Relaxed structures from a DFT study of SiH3 adsorbed on Si-terminated tetragonal MoSi2(112) precovered with 4.0 PF3 per nm²

They can include metastable forms and reference structures, such as a clean host or a free molecule. Learned potentials proposed many of the starting structures, and made any amorphous part.

A slab (F15H3Mo24P5Si61), relaxed in rev-vdW-DF2 with the first 48 atoms held:
108
Lattice="12.8556 0 0 -3.222 9.6417 0 0 0 25" pbc="T T F"
Si 3.178 3.18 6
Si 9.606 3.18 6
Si -0.039 6.394 6
Si 6.389 6.394 6
Si 3.172 9.608 6
Si 9.6 9.608 6
Si 5.609 2.397 6.673
Si 12.036 2.397 6.673
Si 2.392 5.611 6.673
Si 8.82 5.611 6.673
Si -0.825 8.825 6.673
Si 5.603 8.825 6.673
Mo 1.581 1.583 7.321
Mo 8.009 1.583 7.321
Mo 4.793 4.797 7.321
Mo 11.22 4.797 7.321
Mo 1.576 8.011 7.321
Mo 8.004 8.011 7.321
Si 3.982 0.769 7.968
Si 10.41 0.769 7.968
Si 0.765 3.983 7.968
Si 7.193 3.983 7.968
Si 3.977 7.197 7.968
Si 10.404 7.197 7.968
Si 3.196 3.199 8.641
Si 9.624 3.199 8.641
Si -0.02 6.413 8.641
Si 6.407 6.413 8.641
Si 3.191 9.627 8.641
Si 9.619 9.627 8.641
Mo 5.597 2.385 9.289
Mo 12.024 2.385 9.289
Mo 2.38 5.599 9.289
Mo 8.808 5.599 9.289
Mo -0.836 8.813 9.289
Mo 5.591 8.813 9.289
Si 1.57 1.571 9.937
Si 7.997 1.571 9.937
Si 4.781 4.785 9.937
Si 11.209 4.785 9.937
Si 1.564 7.999 9.937
Si 7.992 7.999 9.937
Si 4 0.787 10.609
Si 10.428 0.787 10.609
Si 0.784 4.001 10.609
Si 7.212 4.001 10.609
Si 3.995 7.215 10.609
Si 10.423 7.215 10.609
Mo 6.396 0.016 11.328
Mo 3.189 3.166 11.255
Mo 9.6 3.218 11.344
Mo 6.41 6.359 11.276
Mo 9.626 9.581 11.277
Mo -0.044 6.45 11.373
Si 5.525 2.472 11.837
Si 8.747 5.657 11.789
Si -0.88 8.908 11.778
Si 12.066 2.359 11.891
Si 2.409 5.595 11.946
Si 5.609 8.775 11.913
Si 8.187 1.5 12.495
Si -1.489 4.729 12.556
Si 1.799 8.021 12.637
Si 1.571 1.562 12.741
Si 8.012 7.965 12.715
Si 4.788 4.768 12.777
Mo 10.502 0.738 13.107
Mo 0.826 3.951 13.118
Mo 4.079 7.197 13.166
Mo 3.94 0.827 13.275
Mo 7.208 3.941 13.325
Mo 10.428 7.224 13.337
Si 3.154 3.184 13.818
Si 6.425 6.366 13.848
Si 9.57 9.586 13.836
Si 6.291 1.433 13.883
Si -0.205 8.271 13.944
Si 9.622 2.806 14.046
Si 9.395 5.059 13.972
Si -0.018 6.021 14.086
Si -0.41 2.197 14.532
Si 6.008 8.658 14.47
Si 2.78 5.437 14.551
Si 3.462 8.92 14.848
P 3.71 0.952 15.615
P 6.897 3.994 15.664
P 10.169 7.311 15.682
F 2.301 1.289 16.263
F 5.535 4.44 16.331
F 8.76 7.635 16.325
F 4.545 1.964 16.501
F 7.827 4.958 16.526
F 0.788 9.322 16.542
F 7.168 2.711 16.565
F 10.501 6.037 16.574
F -1.849 8.333 16.559
P 4.757 9.04 16.748
Si -0.73 2.265 16.875
H 10.882 3.06 17.121
F 9.047 0.478 17.207
F 0.621 6.016 17.265
H 11.948 0.878 17.399
F 5.297 7.696 17.387
H 0.428 2.932 17.535
P 2.174 6.278 17.569
F 2.581 4.782 17.94
F 3.751 9.389 17.938
F 1.98 6.795 19.067

A slab (F15H3Mo24P5Si61), relaxed in rev-vdW-DF2 with the first 48 atoms held:
108
Lattice="12.8556 0 0 -3.222 9.6417 0 0 0 25" pbc="T T F"
Si 3.178 3.18 6
Si 9.606 3.18 6
Si -0.039 6.394 6
Si 6.389 6.394 6
Si 3.172 9.608 6
Si 9.6 9.608 6
Si 5.609 2.397 6.673
Si 12.036 2.397 6.673
Si 2.392 5.611 6.673
Si 8.82 5.611 6.673
Si -0.825 8.825 6.673
Si 5.603 8.825 6.673
Mo 1.581 1.583 7.321
Mo 8.009 1.583 7.321
Mo 4.793 4.797 7.321
Mo 11.22 4.797 7.321
Mo 1.576 8.011 7.321
Mo 8.004 8.011 7.321
Si 3.982 0.769 7.968
Si 10.41 0.769 7.968
Si 0.765 3.983 7.968
Si 7.193 3.983 7.968
Si 3.977 7.197 7.968
Si 10.404 7.197 7.968
Si 3.196 3.199 8.641
Si 9.624 3.199 8.641
Si -0.02 6.413 8.641
Si 6.407 6.413 8.641
Si 3.191 9.627 8.641
Si 9.619 9.627 8.641
Mo 5.597 2.385 9.289
Mo 12.024 2.385 9.289
Mo 2.38 5.599 9.289
Mo 8.808 5.599 9.289
Mo -0.836 8.813 9.289
Mo 5.591 8.813 9.289
Si 1.57 1.571 9.937
Si 7.997 1.571 9.937
Si 4.781 4.785 9.937
Si 11.209 4.785 9.937
Si 1.564 7.999 9.937
Si 7.992 7.999 9.937
Si 4 0.787 10.609
Si 10.428 0.787 10.609
Si 0.784 4.001 10.609
Si 7.212 4.001 10.609
Si 3.995 7.215 10.609
Si 10.423 7.215 10.609
Mo 3.179 3.192 11.257
Mo -0.051 6.405 11.289
Mo 6.41 6.37 11.29
Mo 3.203 9.618 11.28
Mo 9.637 9.586 11.314
Mo 9.602 3.226 11.369
Si 12.053 2.379 11.849
Si 5.52 2.456 11.803
Si 2.413 5.605 11.848
Si 8.755 5.678 11.807
Si -0.825 8.824 11.887
Si 5.589 8.768 11.922
Si 8.165 1.471 12.516
Si -1.468 4.768 12.598
Si 1.612 7.988 12.596
Si 1.641 1.565 12.653
Si 4.792 4.742 12.741
Si 8.002 7.985 12.751
Mo 10.474 0.746 13.141
Mo 4.012 0.762 13.102
Mo 0.838 3.998 13.169
Mo 4.008 7.184 13.161
Mo 7.21 3.993 13.328
Mo -2.369 7.288 13.384
Si 6.367 6.374 13.844
Si 6.259 1.605 13.872
Si 3.221 3.005 13.905
Si 0.083 6.301 13.873
Si 9.56 9.602 13.866
Si 9.587 2.838 14.05
Si 9.423 5.116 14.006
Si 2.798 5.335 14.321
Si -0.471 2.234 14.356
Si -0.24 8.633 14.48
Si 2.799 8.999 14.483
Si 5.931 8.632 14.559
P 6.909 3.856 15.655
P 10.107 7.418 15.714
F 5.498 4.158 16.326
F 8.625 7.275 16.261
P 1.243 8.534 16.375
F 7.191 2.512 16.472
F 7.759 4.779 16.629
F -2.416 8.688 16.619
P 11.862 2.217 16.673
F -2.089 6.338 16.668
Si 5.625 8.41 16.9
F 4.619 0.31 17.079
P 2.65 4.705 17.145
H 5.071 7.044 17.134
F 11.46 3.643 17.171
F 2.381 7.651 17.153
F 10.708 1.38 17.327
F 2.763 3.13 17.298
F 0.146 7.982 17.435
H 4.654 9.445 17.37
F 0.171 1.889 17.665
F 1.16 4.876 17.654
H 6.891 8.553 17.672
F 3.411 5.121 18.464

A slab (F15H3Mo24P5Si61), relaxed in rev-vdW-DF2 with the first 48 atoms held:
108
Lattice="12.8556 0 0 -3.222 9.6417 0 0 0 25" pbc="T T F"
Si 3.178 3.18 6
Si 9.606 3.18 6
Si -0.039 6.394 6
Si 6.389 6.394 6
Si 3.172 9.608 6
Si 9.6 9.608 6
Si 5.609 2.397 6.673
Si 12.036 2.397 6.673
Si 2.392 5.611 6.673
Si 8.82 5.611 6.673
Si -0.825 8.825 6.673
Si 5.603 8.825 6.673
Mo 1.581 1.583 7.321
Mo 8.009 1.583 7.321
Mo 4.793 4.797 7.321
Mo 11.22 4.797 7.321
Mo 1.576 8.011 7.321
Mo 8.004 8.011 7.321
Si 3.982 0.769 7.968
Si 10.41 0.769 7.968
Si 0.765 3.983 7.968
Si 7.193 3.983 7.968
Si 3.977 7.197 7.968
Si 10.404 7.197 7.968
Si 3.196 3.199 8.641
Si 9.624 3.199 8.641
Si -0.02 6.413 8.641
Si 6.407 6.413 8.641
Si 3.191 9.627 8.641
Si 9.619 9.627 8.641
Mo 5.597 2.385 9.289
Mo 12.024 2.385 9.289
Mo 2.38 5.599 9.289
Mo 8.808 5.599 9.289
Mo -0.836 8.813 9.289
Mo 5.591 8.813 9.289
Si 1.57 1.571 9.937
Si 7.997 1.571 9.937
Si 4.781 4.785 9.937
Si 11.209 4.785 9.937
Si 1.564 7.999 9.937
Si 7.992 7.999 9.937
Si 4 0.787 10.609
Si 10.428 0.787 10.609
Si 0.784 4.001 10.609
Si 7.212 4.001 10.609
Si 3.995 7.215 10.609
Si 10.423 7.215 10.609
Mo 12.826 0.015 11.333
Mo 3.172 3.218 11.343
Mo 9.616 3.167 11.259
Mo -0.018 6.359 11.278
Mo 3.198 9.581 11.278
Mo 6.383 6.45 11.374
Si 11.954 2.47 11.841
Si 2.319 5.655 11.788
Si 5.549 8.908 11.779
Si 5.637 2.36 11.889
Si 8.835 5.597 11.937
Si -0.819 8.774 11.911
Si 1.756 1.501 12.496
Si 4.937 4.729 12.556
Si 8.228 8.022 12.642
Si 7.999 1.564 12.736
Si 1.587 7.967 12.71
Si 11.218 4.769 12.777
Mo 4.074 0.739 13.104
Mo 7.251 3.952 13.121
Mo -2.349 7.194 13.171
Mo 10.368 0.829 13.272
Mo 0.779 3.938 13.326
Mo 4 7.225 13.338
Si 9.582 3.182 13.818
Si 0.002 6.371 13.849
Si 3.142 9.586 13.837
Si -0.135 1.41 13.889
Si 6.225 8.271 13.945
Si 3.195 2.808 14.044
Si 2.965 5.061 13.973
Si 6.404 6.021 14.091
Si 6.016 2.196 14.532
Si 9.178 5.434 14.528
Si -0.429 8.669 14.455
Si -2.932 8.907 14.884
P 10.144 0.95 15.61
P 0.457 4.002 15.662
P 3.747 7.309 15.683
F 8.731 1.271 16.262
F -0.904 4.463 16.326
F 2.339 7.628 16.33
F 10.962 1.979 16.497
F 1.392 4.963 16.525
F 7.245 9.328 16.533
F 0.711 2.723 16.573
F 4.084 6.034 16.574
F 4.585 8.33 16.561
P -1.674 9.038 16.793
Si 5.651 2.189 16.867
H 4.466 3.059 17.146
F 2.528 0.581 17.163
H 5.383 0.795 17.331
F 7.133 5.709 17.286
F -0.966 7.776 17.418
H 6.834 2.737 17.593
P 8.574 5.07 17.581
F 9.362 6.44 17.81
F -2.659 9.31 18.009
F 8.32 4.753 19.128

A slab (F15H3Mo24P5Si61), relaxed in rev-vdW-DF2 with the first 48 atoms held:
108
Lattice="12.8556 0 0 -3.222 9.6417 0 0 0 25" pbc="T T F"
Si 3.178 3.18 6
Si 9.606 3.18 6
Si -0.039 6.394 6
Si 6.389 6.394 6
Si 3.172 9.608 6
Si 9.6 9.608 6
Si 5.609 2.397 6.673
Si 12.036 2.397 6.673
Si 2.392 5.611 6.673
Si 8.82 5.611 6.673
Si -0.825 8.825 6.673
Si 5.603 8.825 6.673
Mo 1.581 1.583 7.321
Mo 8.009 1.583 7.321
Mo 4.793 4.797 7.321
Mo 11.22 4.797 7.321
Mo 1.576 8.011 7.321
Mo 8.004 8.011 7.321
Si 3.982 0.769 7.968
Si 10.41 0.769 7.968
Si 0.765 3.983 7.968
Si 7.193 3.983 7.968
Si 3.977 7.197 7.968
Si 10.404 7.197 7.968
Si 3.196 3.199 8.641
Si 9.624 3.199 8.641
Si -0.02 6.413 8.641
Si 6.407 6.413 8.641
Si 3.191 9.627 8.641
Si 9.619 9.627 8.641
Mo 5.597 2.385 9.289
Mo 12.024 2.385 9.289
Mo 2.38 5.599 9.289
Mo 8.808 5.599 9.289
Mo -0.836 8.813 9.289
Mo 5.591 8.813 9.289
Si 1.57 1.571 9.937
Si 7.997 1.571 9.937
Si 4.781 4.785 9.937
Si 11.209 4.785 9.937
Si 1.564 7.999 9.937
Si 7.992 7.999 9.937
Si 4 0.787 10.609
Si 10.428 0.787 10.609
Si 0.784 4.001 10.609
Si 7.212 4.001 10.609
Si 3.995 7.215 10.609
Si 10.423 7.215 10.609
Mo 3.159 3.187 11.289
Mo 9.621 3.181 11.288
Mo -0.011 6.373 11.317
Mo 6.407 6.402 11.26
Mo 3.186 9.618 11.268
Mo 9.61 9.638 11.34
Si 5.614 2.4 11.837
Si 11.959 2.427 11.806
Si 8.808 5.618 11.834
Si -0.817 8.808 11.847
Si 2.403 5.611 11.882
Si 5.611 8.814 11.934
Si 1.715 1.552 12.595
Si 8.019 1.538 12.707
Si 4.824 4.789 12.686
Si 11.239 4.77 12.692
Si 1.64 7.992 12.667
Si 7.953 7.966 12.72
Mo 4.016 7.199 13.088
Mo 4.047 0.791 13.181
Mo 7.222 4.003 13.162
Mo 10.438 7.189 13.158
Mo 10.447 0.811 13.264
Mo 0.853 4.092 13.396
Si 3.266 3.087 13.866
Si 9.594 3.122 13.869
Si 6.438 6.347 13.864
Si -0.084 6.41 13.857
Si 3.217 9.498 13.867
Si -0.257 1.966 14.047
Si 9.58 9.333 13.969
Si 5.943 2.207 14.293
Si 9.107 5.42 14.352
Si -0.494 8.67 14.375
Si 3.069 5.367 14.53
Si 5.611 8.565 14.539
P 10.202 0.494 15.704
P 0.443 4.248 15.709
F -1.053 4.212 16.241
F 11.226 1.589 16.416
F 8.989 1.062 16.596
H 5.303 5.356 16.597
F 0.831 5.498 16.643
F 7.61 8.987 16.636
F 1.025 3.142 16.692
P 8.63 5.06 16.729
P -1.072 8.46 16.662
Si 3.813 5.396 16.767
F 7.684 3.861 17.096
P 5.765 1.347 17.213
F -2.068 7.368 17.201
F 1.494 0.103 17.267
F 2.747 9.415 17.267
F 7.831 6.243 17.373
H 3.45 6.684 17.427
F 4.215 1.385 17.575
H 3.402 4.247 17.631
F 0.101 8.243 17.678
F 9.72 4.856 17.836
F 6.333 1.697 18.652

A slab (F15H3Mo24P5Si61), relaxed in rev-vdW-DF2 with the first 48 atoms held:
108
Lattice="12.8556 0 0 -3.222 9.6417 0 0 0 25" pbc="T T F"
Si 3.178 3.18 6
Si 9.606 3.18 6
Si -0.039 6.394 6
Si 6.389 6.394 6
Si 3.172 9.608 6
Si 9.6 9.608 6
Si 5.609 2.397 6.673
Si 12.036 2.397 6.673
Si 2.392 5.611 6.673
Si 8.82 5.611 6.673
Si -0.825 8.825 6.673
Si 5.603 8.825 6.673
Mo 1.581 1.583 7.321
Mo 8.009 1.583 7.321
Mo 4.793 4.797 7.321
Mo 11.22 4.797 7.321
Mo 1.576 8.011 7.321
Mo 8.004 8.011 7.321
Si 3.982 0.769 7.968
Si 10.41 0.769 7.968
Si 0.765 3.983 7.968
Si 7.193 3.983 7.968
Si 3.977 7.197 7.968
Si 10.404 7.197 7.968
Si 3.196 3.199 8.641
Si 9.624 3.199 8.641
Si -0.02 6.413 8.641
Si 6.407 6.413 8.641
Si 3.191 9.627 8.641
Si 9.619 9.627 8.641
Mo 5.597 2.385 9.289
Mo 12.024 2.385 9.289
Mo 2.38 5.599 9.289
Mo 8.808 5.599 9.289
Mo -0.836 8.813 9.289
Mo 5.591 8.813 9.289
Si 1.57 1.571 9.937
Si 7.997 1.571 9.937
Si 4.781 4.785 9.937
Si 11.209 4.785 9.937
Si 1.564 7.999 9.937
Si 7.992 7.999 9.937
Si 4 0.787 10.609
Si 10.428 0.787 10.609
Si 0.784 4.001 10.609
Si 7.212 4.001 10.609
Si 3.995 7.215 10.609
Si 10.423 7.215 10.609
Mo 12.827 0.006 11.34
Mo 3.171 3.216 11.348
Mo 9.624 3.172 11.3
Mo -0.023 6.36 11.291
Mo 3.199 9.58 11.289
Mo 6.381 6.446 11.378
Si 11.967 2.45 11.842
Si 8.819 5.614 11.845
Si 2.318 5.654 11.788
Si 5.549 8.905 11.777
Si 5.634 2.356 11.894
Si -0.819 8.777 11.913
Si 1.752 1.497 12.501
Si 4.931 4.723 12.549
Si 8.218 8.027 12.649
Si 7.997 1.563 12.725
Si 11.253 4.771 12.71
Si 1.591 7.971 12.7
Mo 4.072 0.737 13.109
Mo 7.253 3.962 13.137
Mo -2.368 7.171 13.186
Mo 10.373 0.823 13.29
Mo 0.775 3.944 13.33
Mo 3.996 7.226 13.345
Si 3.139 9.59 13.85
Si -0.121 1.379 13.897
Si 9.562 3.137 13.862
Si -0.01 6.366 13.866
Si 3.192 2.806 14.047
Si 2.964 5.06 13.977
Si 6.212 8.283 13.954
Si 6.395 6.038 14.061
Si 9.16 5.399 14.359
Si 6.016 2.201 14.547
Si -0.398 8.663 14.469
Si -2.889 8.874 14.913
P 10.175 0.89 15.627
P 0.469 3.972 15.66
P 3.748 7.292 15.687
F 8.769 1.206 16.297
F -0.901 4.411 16.342
F 2.342 7.587 16.349
F 11.01 1.89 16.532
F 1.385 4.942 16.534
F 7.271 9.247 16.532
F 0.737 2.696 16.57
F 4.113 6.016 16.573
F 4.578 8.316 16.575
P 8.87 5.191 16.718
P -1.62 8.933 16.805
Si 5.56 2.127 16.867
H 4.337 2.951 17.123
F 2.451 0.558 17.214
H 5.309 0.715 17.286
F 7.496 5.685 17.294
F -0.775 7.728 17.392
F 9.008 3.825 17.466
F 9.838 6.067 17.58
H 6.682 2.688 17.674
F -2.606 9.031 18.058

A slab (F15Mo24P5Si60), relaxed in rev-vdW-DF2 with the first 48 atoms held:
104
Lattice="12.8556 0 0 -3.222 9.6417 0 0 0 25" pbc="T T F"
Si 3.178 3.18 6
Si 9.606 3.18 6
Si -0.039 6.394 6
Si 6.389 6.394 6
Si 3.172 9.608 6
Si 9.6 9.608 6
Si 5.609 2.397 6.673
Si 12.036 2.397 6.673
Si 2.392 5.611 6.673
Si 8.82 5.611 6.673
Si -0.825 8.825 6.673
Si 5.603 8.825 6.673
Mo 1.581 1.583 7.321
Mo 8.009 1.583 7.321
Mo 4.793 4.797 7.321
Mo 11.22 4.797 7.321
Mo 1.576 8.011 7.321
Mo 8.004 8.011 7.321
Si 3.982 0.769 7.968
Si 10.41 0.769 7.968
Si 0.765 3.983 7.968
Si 7.193 3.983 7.968
Si 3.977 7.197 7.968
Si 10.404 7.197 7.968
Si 3.196 3.199 8.641
Si 9.624 3.199 8.641
Si -0.02 6.413 8.641
Si 6.407 6.413 8.641
Si 3.191 9.627 8.641
Si 9.619 9.627 8.641
Mo 5.597 2.385 9.289
Mo 12.024 2.385 9.289
Mo 2.38 5.599 9.289
Mo 8.808 5.599 9.289
Mo -0.836 8.813 9.289
Mo 5.591 8.813 9.289
Si 1.57 1.571 9.937
Si 7.997 1.571 9.937
Si 4.781 4.785 9.937
Si 11.209 4.785 9.937
Si 1.564 7.999 9.937
Si 7.992 7.999 9.937
Si 4 0.787 10.609
Si 10.428 0.787 10.609
Si 0.784 4.001 10.609
Si 7.212 4.001 10.609
Si 3.995 7.215 10.609
Si 10.423 7.215 10.609
Mo 12.828 0.008 11.339
Mo 9.631 3.175 11.294
Mo -0.024 6.36 11.286
Mo 3.188 9.578 11.263
Mo 3.173 3.215 11.354
Mo 6.38 6.452 11.372
Si 11.97 2.448 11.842
Si 8.813 5.612 11.844
Si 2.319 5.658 11.785
Si 5.537 8.921 11.778
Si -0.816 8.781 11.91
Si 5.64 2.342 11.953
Si 1.755 1.501 12.508
Si 4.944 4.722 12.543
Si 8.219 8.025 12.646
Si 11.26 4.768 12.703
Si 1.593 7.971 12.697
Si 7.973 1.558 12.768
Mo 4.066 0.724 13.114
Mo 7.272 3.974 13.125
Mo -2.365 7.172 13.18
Mo 10.376 0.822 13.286
Mo 0.78 3.942 13.322
Mo 3.989 7.235 13.332
Si 3.141 9.608 13.84
Si -0.128 1.387 13.898
Si 9.566 3.139 13.852
Si -0.007 6.356 13.859
Si 6.211 8.28 13.942
Si 2.977 5.051 13.961
Si 3.197 2.796 14.083
Si 6.382 6.031 14.076
Si 9.18 5.403 14.353
Si -0.404 8.647 14.464
Si 6.048 2.217 14.64
Si -2.897 8.879 14.897
P 10.155 0.919 15.623
P 0.498 3.955 15.657
P 3.739 7.31 15.674
F 8.745 1.233 16.282
F -0.861 4.401 16.34
F 2.332 7.606 16.335
F 10.975 1.94 16.523
F 1.429 4.911 16.53
F 7.263 9.289 16.538
F 0.761 2.667 16.555
F 4.103 6.036 16.563
F 4.569 8.335 16.557
P 8.691 5.253 16.68
P -1.646 8.85 16.805
F 7.65 6.297 17.212
F 2.487 0.399 17.299
F 8.107 3.936 17.285
F -0.888 7.561 17.326
F 9.859 5.534 17.68
F -2.648 8.93 18.046
